carbon [Fd-3m, cubic], silicon–magnesium complex (SiC–MgC), charge -1, spin 1/2, about Cs symmetry, nucleus: C with 4 C at 1.49 to 1.58 Å, 2.2 Å from the atom with the most spin, mean of 2 alike; HSE06 hybrid DFT; principal ¹³C hyperfine value (smallest in size) 36.4 MHz; principal ¹³C hyperfine value (middle in size) 36.6 MHz; principal ¹³C hyperfine value (largest in size) 41.3 MHz; core-polarization part of the isotropic ¹³C hyperfine coupling -0.11 MHz
3C-silicon carbide [F-43m, cubic], tungsten atom occupying a silicon lattice site (WSi), 3C polytype, charge +1, spin 1/2, about D2d symmetry, nucleus: C with 4 Si at 1.87 to 1.89 Å, 4.77 Å from the atom with the most spin, mean of 8 alike; HSE06 hybrid DFT; principal ¹³C hyperfine value (smallest in size) 3.11 MHz; principal ¹³C hyperfine value (middle in size) 3.15 MHz; principal ¹³C hyperfine value (largest in size) 4.34 MHz; core-polarization part of the isotropic ¹³C hyperfine coupling -0.18 MHz